DFT results

compound & symmetry & functional & result & lab value \\
\hline
In & R-3m, rhombohedral & DFT (r2SCAN) & shear modulus μ 12.7 GPa; tensile modulus 34.5 GPa; Poisson ratio 0.36; D$_{calc}$ 7.02 g/cm³; bulk modulus under hydrostatic loading 39.2 GPa; Ranganathan–Ostoja-Starzewski anisotropy index 6.1 & In (A6, I4/mmm): Young's modulus = 10.6 GPa; In (distorted ccp, I4/mmm): density = 7.31 g/cm³; In (face-centred tetragonal, I4/mmm): shear modulus = 3.73 GPa; In (tetragonal): Poisson's ratio = 0.45 (polycrystal, derived from measured elastic moduli); In (tetragonal, I4/mmm): bulk modulus = 41.1 GPa (298 K) \\
Sr$_{4}$PdPt & I4$_{1}$/amd, tetragonal & DFT (r2SCAN) & calculated electronic band gap 0.0 eV & - \\